Computed values

Sb_1 on W(211) | transition-state theory on RPBE with PBEsol's prefactor (remark: the same calculation in r2SCAN+rVV10 missed its lab check on barriers) | per-path rate constant for hopping in the direction with the second-lowest barrier at 25 °C: 1.9e-08 s⁻¹ | per-path rate constant for hopping in the direction with the second-lowest barrier at 100 °C: 0.00019 s⁻¹ | per-path rate constant for hopping in the direction with the second-lowest barrier at 250 °C: 7.1 s⁻¹ | per-path rate constant for hopping in the direction with the second-lowest barrier at 400 °C: 2400 s⁻¹